First-principles data

Cs3CuF6 (#12) was studied in r²SCAN, where its Cu-site Vzz equals 0.036 ×10²¹ V/m², its quadrupole asymmetry parameter for copper equals 0.65, its magnitude of e²qQ/h at the Cu site equals 0.191 MHz and its highest pure quadrupole resonance frequency of copper equals 0.102 MHz.

C10H16ClNO (P21) was studied in r2SCAN+rVV10, where its O-site Vzz equals -16.2 ×10²¹ V/m², its quadrupole asymmetry parameter for oxygen equals 0.99, its magnitude of e²qQ/h at the O site equals 10.0 MHz, its highest pure quadrupole resonance frequency of oxygen equals 2.66 MHz, its N-site Vzz equals 2.28 ×10²¹ V/m² and its quadrupole asymmetry parameter for nitrogen equals 0.94.

Within r2SCAN+rVV10, Rb2VSe5 (C2) is found to have a Rb-site Vzz of 1.70 ×10²¹ V/m², a quadrupole asymmetry parameter for rubidium of 0.62, a magnitude of e²qQ/h at the Rb site of 5.50 MHz, a highest pure quadrupole resonance frequency of rubidium of 2.92 MHz, a V-site Vzz of 5.00 ×10²¹ V/m² and a quadrupole asymmetry parameter for vanadium of 0.25.

BaRh4Bi12 (Im-3) was studied in r2SCAN+rVV10, where its Ba-site Vzz equals 0.00 ×10²¹ V/m², its Bi-site Vzz equals -29.2 ×10²¹ V/m², its quadrupole asymmetry parameter for bismuth equals 0.24, its magnitude of e²qQ/h at the Bi site equals 298 MHz and its highest pure quadrupole resonance frequency of bismuth equals 49.4 MHz.